Simulation summary

Ag substituting for Ir in Mg6IrBi2 (space group P31m) (1 in 6) was studied in r2SCAN, where its lattice constant a equals 7.927 Å, its lattice constant c equals 3.804 Å, its mean distance from the doped site to its 9 nearest neighbours equals 2.794 Å and its change in volume per atom equals 0.678 %.
Chlorine at the boron position in BBa2GePt6 (space group R-3m, rhombohedral) (1 of 4 replaced) was studied in PBEsol, where its lattice constant a equals 6.187 Å, its lattice constant c equals 17.82 Å, its mean distance from the doped site to its 6 nearest neighbours equals 2.602 Å and its change in volume per atom equals 3.671 %.